* 4H-SiC, complex of a C-site vacancy and a S dopant on a C site, 4H polytype, charge 0, on the C site with 4 Si at 1.88 to 1.90 Å, atom: S with 4 Si at 2.15 to 2.45 Å, part of the defect: PBEsol ΔSCF on r2SCAN geometries (remark: such values missed their lab check, which had only other elements) core-level S 2p binding-energy shift (relative to S on C's site at charge +2) -1.41 eV
* wurtzite ZnO in P6₃mc, complex of a S dopant on an O site and a Na dopant on a Zn site, charge +1, atom: S with 1 O at 1.73 Å, 2 Zn at 2.29 Å and 1 Na at 2.68 Å, part of the defect: r2SCAN ΔSCF (remark: such values missed their lab check, which had only other elements) core-level S 2p binding-energy shift (relative to S on O's site at charge 0) 2.00 eV, initial-state part of the S 2p shift (relative to S on O's site at charge 0) 2.00 eV, final-state (screening) part of the S 2p shift (relative to S on O's site at charge 0) 0.00 eV
* zinc-blende ZnS in F-43m, Ag on Zn's site next to a vacancy of Zn, charge -1, atom: S with 1 S at 2.15 Å and 2 Zn at 2.38 Å, 1.8 Å from the defect: HSE06 ΔSCF on r2SCAN geometries (remark: such values missed their lab check, which had only other elements) core-level S 2p binding-energy shift (relative to the perfect crystal) 0.43 eV
* diamond-cubic Ge in Fd3̄m, complex of an interstitial F atom and a substitutional S atom, at the measured lattice, charge +1, atom: S with 4 Ge at 2.45 to 3.00 Å, part of the defect: r2SCAN ΔSCF (remark: such values missed their lab check, which had only other elements; one k-point can split like atoms by about 0.3 eV; less sure, as charge may have moved towards the hole) core-level S 2p binding-energy shift (relative to S on Ge's site at charge 0) 0.64 eV, final-state (screening) part of the S 2p shift (relative to S on Ge's site at charge 0) -0.03 eV
* wurtzite AlN in P6₃mc, complex of a S dopant on a N site and a Mg dopant on an Al site, charge 0, atom: S with 3 Al at 2.19 Å and 1 Mg at 2.34 Å, part of the defect: r2SCAN ΔSCF (remark: such values missed their lab check, which had only other elements) core-level S 2p binding-energy shift (relative to S on N's site at charge +1) -0.79 eV, initial-state part of the S 2p shift (relative to S on N's site at charge +1) -0.82 eV, final-state (screening) part of the S 2p shift (relative to S on N's site at charge +1) 0.03 eV
* CuAu-type In₀.₅Ga₀.₅As, complex of a Zn dopant on a Ga site and a S dopant on an As site, In and Ga in alternate (001) planes (the real alloy is mostly random), charge 0, atom: S with 1 Ga at 2.45 Å, 1 Zn at 2.58 Å and 2 In at 2.62 Å, part of the defect: HSE06 ΔSCF on r2SCAN geometries (remark: such values missed their lab check, which had only other elements; one k-point can split like atoms by about 0.3 eV) core-level S 2p binding-energy shift (relative to S on As's site at charge +1) -0.37 eV
* monoclinic HfO₂ in P2₁/c, complex of a S dopant on an O site and a La dopant on a Hf site, charge -1, on the O site with 3 Hf at 2.04 to 2.14 Å, atom: S with 4 Hf at 2.40 to 3.21 Å, 9 O at 2.64 to 3.08 Å and 1 La at 2.76 Å, part of the defect: HSE06 ΔSCF on r2SCAN geometries (remark: such values missed their lab check, which had only other elements) core-level S 2p binding-energy shift (relative to S on O's site at charge 0) -0.32 eV
* amorphous SiO2 on monolayer MoS2, S atom (bonded to 3 Mo at 2.37 to 2.38 Å; 2.8 Å from the defect's centre; 1.5 Å into the monolayer MoS2 from the interface) at an S vacancy with added 2 F (charge -1; spin moment 1 μB; 0.7 Å into the monolayer MoS2 from the interface) in a stack: PBEsol ΔSCF on HSE06+D3(BJ) geometries (remark: atoms' shifts narrowly missed their lab check; one small model of the interface; the mean of any spin-split line; includes a wider rearrangement of the stack; atoms move off their sites) core-level S 2p binding-energy shift (relative to the mean line inside the monolayer MoS2 without the defect) -0.32 eV
* amorphous HfO₂/monolayer MoS₂ stack, S atom (bonded to 3 Hf at 2.48 to 3.02 Å; 0.6 Å from the defect's centre; 0.5 Å into the amorphous HfO2 from the interface) at an O vacancy (charge 0; 1.1 Å into the amorphous HfO2 from the interface) in a stack: HSE06 ΔSCF on HSE06+D3(BJ) geometries (remark: atoms' shifts narrowly missed their lab check; one small model of the interface; includes a wider rearrangement of the stack; atoms move off their sites) core-level S 2p binding-energy shift (relative to the same atom without the defect) -2.21 eV
* cubic diamond (C), complex of interstitial C and a substitutional S atom, charge +2, atom: S with 5 C at 1.67 to 1.76 Å, part of the defect: r2SCAN ΔSCF (remark: such values missed their lab check, which had only other elements; one k-point can split like atoms by about 0.3 eV) core-level S 2p binding-energy shift (relative to S on C's site at charge +2) -0.94 eV, initial-state part of the S 2p shift (relative to S on C's site at charge +2) -0.90 eV, final-state (screening) part of the S 2p shift (relative to S on C's site at charge +2) -0.04 eV
* 2H-MoS₂ in P6₃/mmc, complex of an interstitial H atom and a S-site vacancy, 2H polytype, at the measured lattice, charge +1, atom: S with 3 Mo at 2.39 to 2.41 Å, 4.0 Å from the defect: PBEsol ΔSCF on r2SCAN geometries (remark: such values missed their lab check, which had only other elements; less sure, as charge may have moved towards the hole) core-level S 2p binding-energy shift (relative to the perfect crystal) 0.44 eV